Simulation summary

PBEsol+DMFT predicts that tetragonal Os4FeGa5 (space group P4/mmm, #123) (under biaxial strain of +1.6% in the (110) plane) has a maximum dynamically screened moment of a d shell in the paramagnetic state of 1.033 μB, a maximum instantaneous local moment of a d shell of 1.974 μB and an effective mass enhancement of 1.469.
PBEsol gives orthorhombic Li2CaAsP (space group Fmm2, #42) (I4mm atomic arrangement) (remark: doubtful: it relaxed to a cell whose proportions differ from the given one's by over 8%) a calculated band gap of 0.00 eV.
PBEsol predicts that Mn3Fe (space group P63/mmc) has a unit-cell edge length a of 4.900 Å, a unit-cell parameter c of 3.914 Å, a calculated density of 9.004 g/cm^3 and a mean distance to the closest neighbouring atom of 2.413 Å.
LDA gives cubic Sr3SnS (space group Pm-3m, #221) a B_0 of 40 GPa.
HISS predicts that tetragonal Mn3Fe7Co2Pd2 (space group P4mm, #99) (with the lattice vectors of Mn3Fe7Pt2Pd2) has a net spin moment of 2.66 μB/atom.
PBEsol predicts that tetragonal GdAgSe2 (space group I41md, #109) has a net spin moment of 1.75 μB/atom.
PBEsol gives hexagonal Pt2Ge3 (space group P63/mmc, #194) (with the lattice vectors of Pt2Si3) a B_0 of 236 GPa.
LAK predicts that tetragonal Ti3Ga (space group I4/mmm, #139) (under biaxial strain of +3% in the (001) plane) has a density of states N(E) averaged over approximately E_F ± 0.2 eV of 0.816 states/eV per atom and an average band velocity magnitude at E_F of 2.534 10⁵ m/s.
PET-OMat-S (machine-learned potential) gives orthorhombic Fe9Mo3Co2 (space group Amm2, #38) (pressurized to 15 GPa) a mean atomic volume of 11.3 Å³ per atom.
PBEsol predicts that double perovskite Cs2NaYbCl6 (under biaxial strain of +2.4% in the (001) plane, other dimensions fixed) has an electron effective mass of 0.38 m0.
r2SCAN predicts that tetragonal ZrV5Cr2 (space group I4/mmm, #139) has a mean atomic volume of 13.7 Å³ per atom.
PET-OMat-S (machine-learned potential) predicts that rhombohedral CuTiNS (space group R-3m, #166) (pressurized to 16 GPa) has a mean atomic volume of 11.8 Å³ per atom.
r2SCAN predicts that HgGeSe (space group P21/m) (remark: doubtful: it relaxed to a cell whose proportions differ from the given one's by over 8%) has a reflectivity at 589 nm of 49.40 %, a real refractive index (589 nm) of 4.128, a 589 nm extinction coefficient of 2.517, a real refractive index (193 nm) of 0.996 and a 193 nm extinction coefficient of 1.972.
PBEsol+DMFT predicts that tetragonal CsRb2RhO4 (space group I-4m2, #119) has a maximum dynamically screened moment of a d shell in the paramagnetic state of 0.698 μB and a maximum instantaneous local moment of a d shell of 1.525 μB.
r2SCAN gives hexagonal PtZn2Ge (space group P63/mmc, #194) (under biaxial strain of -3% in the (0001) plane) a mean atomic volume of 15.2 Å³ per atom.
HSE06 gives tetragonal Cs2MgSnSe4 (space group I-42m, #121) (with the lattice vectors of Cs2MgSnTe4) a calculated band gap of 2.57 eV.